DFT results

| compound | case | functional | remark | In 3d XPS binding energy shift vs. the mean over In atoms in the defect-free film [eV] |
|---|---|---|---|---|
| a-InGaZnO (In:Ga:Zn = 2:3:1) | In atom (with a share of the trapped electrons; neighbours O at 2.19, 2.20, 2.26, 2.28 and 2.44 Å; nearest metal Ga at 3.07 Å; 1.91 Å from the defect) at an O vacancy (charge 0; the missing O was bonded to 2 In and 2 Ga; nearest metals Ga at 1.7 Å, In at 1.9 Å, Ga at 2.6 Å, In at 2.7 Å and Ga at 3.6 Å) | HSE06 ΔSCF on r2SCAN geometries | not checked against measurements; a learned potential made the glass | -0.29 |